compound  space group  case  theory  conduction band minimum below the vacuum level [eV]  experimental value
Al2PAs  R3m, No. 160  (11-20) surface, 9.9 Å film  DFT (PBEsol)  4.73  -
wurtzite CdTe  P63mc  (10-10) surface, 12.1 Å film  PBEsol+D3(BJ)  4.22  CdTe (cubic, F-43m): electron affinity = 4.28 eV
B2NP  R3m, No. 160  (11-20) surface, 8.7 Å film  revPBE  4.50  -
lithium gallium disulfide (LiGaS2)  Pmn2_1, No. 31  (100) surface, 13.3 Å film  DFT (PBEsol)  3.83  -